Simulation summary

When the (110) Mg₂RhAu surface in P4/mmm (thickness t = 13.7 Å) is calculated with HISS+SOC, the density of states within about 0.2 eV of the Fermi energy is 0.248 states/eV per atom.
We ran GAM on O_N in Ca₃ZnN in Pm3̄m (substituted fraction x = 1/8) (remark: doubtful: it includes the strain energy of another functional's geometry) and found that its energy of substitution is -3.93 eV.
We ran r2SCAN meta-GGA on the (100) CaHOF surface in Pmn2₁ (thickness t = 5.3 Å) and found that its specific surface energy is 0.93 J/m2.
We ran HISS on a (110) film of ZrTiCu (about 9 Å thick, with Au for the outermost Cu) and found that its magnetic moment per atom is 0.38 μ_B/atom.